First-principles data

gaseous GaMe2(StBu), name: (tert-butanethiolato)dimethylgallium
functional: ωB97X-D3(BJ)
zero-point energy correction: 5.358 eV